[r2SCAN on HSE06 geometries] monoclinic HfO2 (P21/c), In on Hf's site next to Sc on Hf's site, charge -1, spin 1/2, about C1 symmetry, nucleus: O with 1 Hf at 2.10 Å, 1 Sc at 2.10 Å, 1 In at 2.40 Å and 1 O at 2.40 Å, with the most spin (remark: a lower, rearranged state exists; in a test radical the isotropic part was over 25% off the all-electron value): isotropic ¹⁷O hyperfine coupling a = -82.1 MHz, axial ¹⁷O hyperfine coupling b (A∥ = a + 2b) = -98.8 MHz
[DD-PBE0 on HSE06 geometries] monoclinic zirconia, Mg–C complex (Mg_Zr–C_O), charge 0, spin 1, on the O site with 3 Zr at a mean 2.09 Å, about C1 symmetry, nucleus: O with 3 Zr at 2.15 to 2.21 Å and 1 Mg at 2.27 Å, 2.7 Å from the atom with the most spin: isotropic ¹⁷O hyperfine coupling a = -9.07 MHz, axial ¹⁷O hyperfine coupling b (A∥ = a + 2b) = -2.28 MHz, quadrupole coupling eQVzz/h of ¹⁷O = 0.89 MHz, net spin on the atom (in its Voronoi cell) = 0.038 electrons
[HSE06] alpha-alumina (R-3c), Ge–Ca complex (Ge_Al–Ca_Al), charge -1, spin 1/2, about C3 symmetry, nucleus: O with 4 Al at 1.82 to 2.00 Å, 4.23 Å from the atom with the most spin, mean of 3 alike (remark: this charge is never the stable one): isotropic ¹⁷O hyperfine coupling a = -5.98 MHz, axial ¹⁷O hyperfine coupling b (A∥ = a + 2b) = -0.77 MHz, quadrupole coupling eQVzz/h of ¹⁷O = 2.18 MHz, field-gradient asymmetry η = 0.75, net spin on the atom (in its Voronoi cell) = 0.005 electrons, net s spin on the atom (in its PAW sphere) = 0.001 electrons
[PBEsol on HSE06 geometries] monoclinic gallium oxide, Ir replacing Ga, charge +1, spin 1/2, on the Ga site with 6 O at a mean 2.00 Å, about Cs symmetry, nucleus: O with 2 Ga at 1.86 to 1.98 Å and 1 Ir at 1.99 Å, 1.99 Å from the atom with the most spin, mean of 2 alike: isotropic ¹⁷O hyperfine coupling a = -4.99 MHz, axial ¹⁷O hyperfine coupling b (A∥ = a + 2b) = -8.98 MHz, quadrupole coupling eQVzz/h of ¹⁷O = 5.67 MHz, net spin on the atom (in its Voronoi cell) = 0.056 electrons